With PBEsol, we obtain for a (100)-oriented surface of MgTi2Pt2 in P4/mbm (t_film = 3.8 Å) an electronic density of states near the Fermi level (within about 0.2 eV) of 1.673 states/eV per atom.
With LDA, we obtain for the (100) surface of AuAg4Al in Cmmm (7.8 Å film) an electronic density of states near the Fermi level (within about 0.2 eV) of 0.367 states/eV per atom.
Calculations on a (0001)-oriented surface of Ni3Ti-type ZrPt3 (t_film = 20.8 Å) with PBEsol yield an electronic density of states near the Fermi level (within about 0.2 eV) of 0.329 states/eV per atom.
With HSE06, we obtain for a (101)-oriented surface of Nb5Ir4Rh in P4/mmm (t_film = 8.4 Å) an electronic density of states near the Fermi level (within about 0.2 eV) of 0.567 states/eV per atom.
Calculations on SrAgCu in I-4m2 with r2SCAN yield an electronic density of states near the Fermi level (within about 0.2 eV) of 0.402 states/eV per atom.
With HSE06, we obtain for TiBi2 in I4/mcm an electronic density of states near the Fermi level (within about 0.2 eV) of 0.413 states/eV per atom.
Calculations on Ir4Rh in I4/m with r2SCAN yield an electronic density of states near the Fermi level (within about 0.2 eV) of 0.960 states/eV per atom.
Calculations on a (100)-oriented surface of Pd7CuAs2 in I4/mmm (t_film = 4.0 Å) with HSE06 (remark: doubtful) yield an electronic density of states near the Fermi level (within about 0.2 eV) of 0.203 states/eV per atom.
With HSE12, we obtain for a (110)-oriented surface of LaPd2GeSb in P4/nmm (t_film = 6.7 Å) an electronic density of states near the Fermi level (within about 0.2 eV) of 0.545 states/eV per atom.
With vdW-DF-cx, we obtain for BaAu2ZnIn in I-4m2 an electronic density of states near the Fermi level (within about 0.2 eV) of 0.525 states/eV per atom.
Calculations on a (11-20)-oriented surface of Ti3TaC2N2 in R-3m (t_film = 4.6 Å) with rev-vdW-DF2 yield an electronic density of states near the Fermi level (within about 0.2 eV) of 0.479 states/eV per atom.
Calculations on a (10-10)-oriented surface of scandium monosulphide in P63/mmc (t_film = 12.3 Å) with PBEsol yield an electronic density of states near the Fermi level (within about 0.2 eV) of 0.633 states/eV per atom.
With r2SCAN, we obtain for MnFeAl in P4/nmm an electronic density of states near the Fermi level (within about 0.2 eV) of 0.475 states/eV per atom, a spin polarization P close to the Fermi level of -23.96 % and a maximum local spin moment of 3.530 Bohr magnetons.
With GAM, we obtain for the (100) surface of Ag2CuSnSe4 in I-4 (5.9 Å film) an electronic density of states near the Fermi level (within about 0.2 eV) of 0.479 states/eV per atom.
Calculations on the (010) surface of BiMnSe3 in P21/m (5.5 Å film) with r2SCAN yield an electronic density of states near the Fermi level (within about 0.2 eV) of 0.222 states/eV per atom, a spin polarization P close to the Fermi level of 81.66 % and a maximum local spin moment of 3.665 Bohr magnetons.
Calculations on Ti3Pd4In2 in P-3m1 with HSE06 yield an electronic density of states near the Fermi level (within about 0.2 eV) of 0.513 states/eV per atom, a spin polarization P close to the Fermi level of 14.65 % and a maximum local spin moment of 1.127 Bohr magnetons.